Q: What does HSE06 give for Ir_Hf in monoclinic hafnium oxide (charge 0, spin 1/2, about C1 symmetry, nucleus: Hf with 7 O at 2.04 to 2.22 Å, 3.18 Å from the atom with the most spin) (remark: hardly checked against measurements for such a metal; the isotropic part lacks core polarization)?
A: The isotropic hyperfine coupling constant of ¹⁷⁷Hf is 20.4 MHz and the ¹⁷⁷Hf anisotropic hyperfine parameter b (A∥ = a + 2b) is 1.08 MHz.